{"formula": "La8AgCu2", "sg": "C2/m", "case": "(110) surface, 9.9 Å film", "xc": "PBEsol", "work function [eV]": 2.75}
{"formula": "Nb3WC4", "sg": "R-3m", "case": "(11-20) surface, 6.3 Å thick film", "xc": "HSE06", "computed band gap [eV]": 0.00}
{"formula": "CoNi3Al4", "sg": "C2/m", "xc": "PBEsol+DMFT", "largest lasting moment of a d shell in the paramagnet [μB]": 0.288, "largest instantaneous moment of a d shell [μB]": 1.334}
{"formula": "Pd3CuIn2", "sg": "P4/mmm", "case": "(110) surface, 9.2 Å thick film", "xc": "BEEF-vdW", "density of states within about 0.2 eV of the Fermi level [states/eV per atom]": 0.444}
{"formula": "Na4GaI5", "sg": "C2/m", "xc": "PET-OMat-S (machine-learned potential)", "shear modulus (Hill average) [GPa]": 8.24, "Young's modulus (Hill average) [GPa]": 21.05, "Poisson's ratio (Hill average)": 0.277, "longitudinal speed of sound in a polycrystal [km/s]": 2.676, "transverse speed of sound in a polycrystal [km/s]": 1.486, "elastic Debye temperature [K]": 150.1}
{"formula": "La2Cu3Ge", "sg": "Fmmm", "case": "neutral Ge-on-Cu antisite (site 2 of 2), 36-atom cell, from the pure elements", "xc": "rev-vdW-DF2", "remark": "doubtful: it includes the strain energy of another functional's geometry", "formation energy [eV]": -1.00}
{"formula": "CsGdTe4", "sg": "P4/nbm", "xc": "HSE06", "remark": "doubtful: the k-points may have missed a band edge, or a crossing of bands", "computed band gap [eV]": 0.59}
{"formula": "AgMnO2", "sg": "C2/m", "case": "(010) surface, 8.6 Å thick film", "xc": "vdW-DF-C09", "remark": "not the ground state; doubtful: it includes the strain energy of another functional's geometry", "surface energy [J/m2]": 1.36}
{"formula": "AlIn7Se8", "sg": "Cm", "xc": "rev-vdW-DF2", "volume [Å³/atom]": 29.4}
{"formula": "CaMg14Zr", "sg": "P-6m2", "case": "neutral Ca-on-Mg antisite (next to 2 Ca and 10 Mg), 32-atom cell", "xc": "rSCAN", "density of states within about 0.4 eV of the Fermi level [states/eV per atom]": 0.527}
{"formula": "Zr5TaSb2", "sg": "C2/c", "case": "neutral point defect v_Ta, 32-atom supercell, elemental reference states", "xc": "HSE06", "remark": "doubtful: it includes the strain energy of another functional's geometry", "formation energy [eV]": 2.98}
{"formula": "NaO2Br", "sg": "P21/c", "case": "(010) surface, 5.7 Å thick film", "xc": "HSE06", "ionization potential [eV]": 5.36}
{"formula": "LaSeS", "sg": "Cm", "xc": "HSE06", "energy of mixing from LaSe2 and LaS2 in the Immm structure [meV/atom]": 16.97}
{"formula": "MnFe4Ni5", "sg": "P4/m", "case": "(101) surface, 8.9 Å thick film", "xc": "HSE06", "work function [eV]": 3.84}
{"formula": "ScMoB2", "sg": "Amm2", "case": "(010) surface, 9.7 Å thick film", "xc": "HSE06", "remark": "doubtful: it includes the strain energy of another functional's geometry", "surface energy [J/m2]": 3.40}
{"formula": "Ti6NO2", "sg": "P-31m", "xc": "PBEsol", "density of states within about 0.2 eV of the Fermi level [states/eV per atom]": 0.671, "shear modulus (Hill average) [GPa]": 104.9, "Young's modulus (Hill average) [GPa]": 269.3, "elastic constant C11 [GPa]": 350.8, "elastic constant C12 [GPa]": 141.6, "elastic constant C13 [GPa]": 129.0}
{"formula": "AgMnSe2", "sg": "R3m", "xc": "PET-OMat-S (machine-learned potential)", "remark": "not the ground state", "shear modulus (Hill average) [GPa]": 12.15, "Young's modulus (Hill average) [GPa]": 34.04, "elastic constant C11 [GPa]": 69.89, "elastic constant C12 [GPa]": 41.24, "elastic constant C13 [GPa]": 50.57, "elastic constant C33 [GPa]": 112.5}
{"formula": "Pd5Ni7", "sg": "C2/m", "xc": "PBEsol", "remark": "without LO-TO splitting", "highest zone-center phonon [cm-1]": 272}
{"formula": "GaAl4AsSb4", "sg": "R3m", "case": "(11-20) surface, 8.6 Å thick film", "xc": "PBEsol+D3(BJ)", "ionization potential [eV]": 4.80}
{"formula": "BaMo6Te6", "sg": "P-6", "case": "neutral point defect Te_Mo (site 1 of 2), 26-atom supercell, elemental reference states", "xc": "PBEsol", "formation energy [eV]": 2.30}
{"formula": "LiGeBiTe3", "sg": "P3m1", "xc": "PET-OMat-S (machine-learned potential)", "formation energy [eV/atom]": -0.37}
{"formula": "WSTe", "sg": "Pm", "case": "free-standing 2D crystal, 2 monolayers", "xc": "optB88-vdW", "cleavage energy [J/m2]": 0.43}
{"formula": "clausthalite (lead monoselenide)", "case": "point defect Ta_Pb, 1 of 16 replaced", "xc": "PBEsol+SOC", "remark": "doubtful", "net spin moment of the cell [μB]": 0.936}
{"formula": "SnSi2Se6", "sg": "C2/c", "xc": "PBEsol", "formation energy [eV/atom]": -0.33}
{"formula": "Mg2CdSe2Te", "sg": "Cmc21", "case": "(100) surface, 6.5 Å thick film", "xc": "PBEsol", "computed smallest direct gap [eV]": 2.377}
{"formula": "K3AuSn4", "sg": "Pmmn", "case": "neutral point defect v_Au, 32-atom supercell", "xc": "r2SCAN", "remark": "doubtful", "net spin moment of the cell [μB]": 0.134, "largest spin moment on one atom [μB]": 0.045}
{"formula": "Li4BaBi2", "sg": "R-3m", "case": "(10-10) surface, 7.0 Å thick film", "xc": "LDA", "remark": "doubtful: it includes the strain energy of another functional's geometry", "surface energy [J/m2]": 0.76}
{"formula": "Ga3N2P", "sg": "P31m", "case": "(10-10) surface, 5.1 Å thick film", "xc": "r2SCAN", "surface energy [J/m2]": 0.96}
{"formula": "V2MoRuCN", "sg": "C2", "xc": "PBEsol", "density of states within about 0.4 eV of the Fermi level [states/eV per atom]": 0.663, "energy of mixing from Mo3RuCN and V3RuCN in the Imm2 structure [meV/atom]": -0.904}
{"formula": "Sr3CaPt2Cu2Al8", "sg": "Cm", "xc": "PET-OMat-S (machine-learned potential)", "transverse speed of sound in a polycrystal [km/s]": 2.696, "elastic Debye temperature [K]": 320.2}
{"formula": "Mo8P5", "sg": "Pm", "xc": "r2SCAN", "lattice constant a [Å]": 6.540, "lattice constant b [Å]": 3.203, "lattice constant c [Å]": 9.412}
{"formula": "Nb3Si2", "sg": "P4/mbm", "case": "point defect Rh_Si, 1 of 12 replaced", "xc": "r2SCAN", "density of states within about 0.4 eV of the Fermi level [states/eV per atom]": 0.476}